Computed values

r²SCAN+rVV10 shifted to the HSE06 gap run on K2OsCOBr5 [Pnma, #62] finished: calculated onset–gap separation (E_onset − E_gap) = 0.08 eV, photon energy at which the direct absorption coefficient reaches 10 μm⁻¹ = 3.19 eV, linear absorption coefficient (direct transitions, 589 nm) = 5.0 per μm, photovoltaic efficiency limit of a 0.5 μm film from direct optical transitions = 18.9 %
r²SCAN+rVV10 run on KTlAgBr5 [C2/c] finished: V/N = 34 Å^3/atom
r²SCAN+rVV10 run on Rb3Dy3ZrS8 [R-3m] finished: conduction-band density-of-states effective mass = 0.73 m_e, effective DOS Nc (T = 300 K) = 1.6e+19 cm^-3, energy of the next conduction band above the lowest one = 0.18 eV, effective mass (holes) = 0.86 m_e, hole DOS effective mass = 2.0 m_e, valence band effective density of states Nv at room temperature = 7.2e+19 cm^-3
r²SCAN + spin-orbit coupling run on LaZrFe10 [Pmmm, #47] finished: magnetocrystalline anisotropy K = 1.22 MJ/m³, magneto-crystalline anisotropy energy E_MCA = 0.14 meV per magnetic atom, anisotropy field = 2.0 T, dimensionless magnetic hardness (κ) = 0.80, BH_max limit = 477 kJ/m³, spin magnetization = 1.55 T
DFT-r2SCAN run on La4AuAl [P21/m, #11] finished: Al 3p PDOS per atom integrated over occupied states = 2.0, occupied Al 3p band centre relative to EF = -1.32 eV
DFT-r2SCAN run on Ta5Mo2 [P-1, #2] finished: Ta 5d PDOS at EF (states/eV/Ta atom) = 0.91, Mo 4d PDOS at EF (states/eV/Mo atom) = 0.59
r²SCAN+rVV10 run on NaBr·2H2O [P21/c, #14] finished: stiffness coefficient c46 = -1.1 GPa
DFT-HSE06 run on KGdCoO3 [Cmcm] finished: calculated band gap = 2.4 eV